First-principles data

rev-vdW-DF2 run on reaction CuCl* → Cu* + Cl* on Al-terminated θ-CuAl2(001) precovered with 2.7 Al per nm², slab cell with a surface area of 1.46 nm² (remark: this method puts whole depositions too far uphill; the surface itself rearranges; an adsorbed state may be short-lived) finished: ΔE of reaction with adsorbates at infinite separation = -0.34 eV
r2SCAN+rVV10 run on otherwise clean Si(001)-2×1, with one C atom in the nearest like top site that isn't bonded to the site, reaction SiH3* → SiH2* + H* (decomposition of an adsorbed fragment; the group's H moves to a surface Si atom that is three or more bonds from its site, and its Si atom bonds to a surface Si atom that is bonded to its site) at the two atoms of one dimer (Si-SiH3 and Si-H), 2.36 nm² cell (remark: not checked against measurements; a bare dimer is flat rather than buckled in some state) finished: reaction energy for forming the product at the most favourable site found = -0.84 eV